Computed values

amorphous indium zinc oxide with an atomic In:Zn ratio of 1:2, O atom (bonded to 2 In and 1 Zn; 2.76 Å from the defect) at interstitial H (charge +1; as a hydroxyl; nearest metals Zn at 2.4 Å, Zn at 2.5 Å, Zn at 2.6 Å, In at 2.7 Å and Zn at 3.0 Å); LAK on r2SCAN geometries (remark: such values missed their lab check; a learned potential made the glass); quadrupole coupling C_Q of ¹⁷O 3.90 MHz